Calculated properties

r2SCAN+rVV10 gives the reaction Si2H6(g) + H* → SiH3* + SiH4(g) (exchange with a surface group; the molecule's Si atom gives one of its own H atoms to the leaving group, and takes the surface's) at a surface Si atom on Si(001)-(2×1):H at an in-plane strain of +1.5% (cell cross-section 2.44 nm² parallel to the surface) a d(Si–Si) at the TS (bond formed) of 3.10 angstrom, a TS bond distance Si-H, shorter of the two bonds formed in the reaction of 1.57 angstrom, a TS bond distance Si-H, longer of the two bonds formed in the reaction of 2.26 angstrom, a d(Si–Si) at the TS (bond cleaved) of 2.58 angstrom, a TS bond length of the shorter of the two Si–H bonds that are cleaved of 1.51 angstrom and a transition-state interatomic distance of the Si–H bond broken in the reaction, larger of two values of 1.80 angstrom.